Simulation summary

monoclinic hafnium oxide, W–Mg defect pair (W_Hf–Mg_Hf), charge -1, spin 1/2, about C1 symmetry, nucleus: W with 7 O at 1.86 to 2.22 Å, part of the defect and with the most spin; DD-PBE0 on HSE06 geometries (remark: transition-metal guests' couplings missed their lab check; much of the isotropic part may be the PAW potential's error; the PAW potential made test molecules' isotropic parts too large; the orbital term is left out, and may be large; the isotropic part lacks core polarization); isotropic component of the ¹⁸³W hyperfine interaction -193 MHz
ordered Hf0.5Zr0.5O2 (Pc), Y–W defect pair (Y_Zr–W_Hf), polar orthorhombic phase, Hf and Zr in alternate (001) planes, charge -1, spin 1, about C1 symmetry, nucleus: W with 7 O at 1.96 to 2.28 Å, part of the defect and with the most spin; PBEsol on HSE06 geometries (remark: transition-metal guests' couplings missed their lab check; much of the isotropic part may be the PAW potential's error; the PAW potential made test molecules' isotropic parts too large; the orbital term is left out, and may be large; the isotropic part lacks core polarization); isotropic component of the ¹⁸³W hyperfine interaction -108 MHz